Compound & Symmetry & Case & Method & Result \\
\hline
Ca2CoNi3 & C2/m & on the lattice of Ca2CoPt3 & DFT (PBEsol) & transverse wave speed c_T in a polycrystalline solid 2.402 km/s; Debye temperature (elastic) 306.1 K \\
Pd2In3 & #164 & -1.2% equibiaxial strain in (0001) & DFT (PBEsol) & density of states within about 0.2 eV of the Fermi energy 0.277 states/eV per atom; average in-plane stress (σ_xx + σ_yy)/2 (tensile > 0) -2.490 GPa \\